Calculated properties

DFT-HSE06 gives BaSnZnSb2 (Cmc21) (at 2 GPa) a density of states within about 0.2 eV of the Fermi energy of 0.096 states/eV per atom.
DFT-HSE06 predicts that Lu4N3 (I4/mmm) has a density of states within about 0.2 eV of the Fermi energy of 0.235 states/eV per atom.
DFT-r2SCAN predicts that MnPtNi4 (Cmmm) (+1.5% strain applied along the [100] axis) has a density of states within about 0.2 eV of the Fermi energy of 0.722 states/eV per atom, a near-EF spin polarization of -50.14 %, a largest atomic spin magnetic moment of 3.817 μB, an energy relative to the unstrained structure of 1.343 meV/atom and a σ (uniaxial, tension positive) of 2.455 GPa.
DFT-r2SCAN predicts that Sn5Te (C2/m) has a density of states within about 0.2 eV of the Fermi energy of 0.464 states/eV per atom.